Computed values

rSCAN gives BeMg3S2Se2 (space group R3m) (-0.75% biaxial strain in the (10-10) plane) a harmonic average of the effective mass of holes over crystal directions of 0.667 mₑ.
TASK predicts that Ca3SiN3 (space group R-3) (on the lattice of Sr3SiN3) has a harmonic average of the effective mass of holes over crystal directions of 1.026 mₑ.
vdW-DF2 gives tetragonal perovskite potassium niobium oxide (under +1.8% shear between [110] and [001]) (remark: doubtful) a harmonic average of the effective mass of holes over crystal directions of 1.650 mₑ.
DFT-HSE06 gives GaYH₄F₂ (space group #139) (remark: doubtful) a harmonic average of the effective mass of holes over crystal directions of 0.513 mₑ.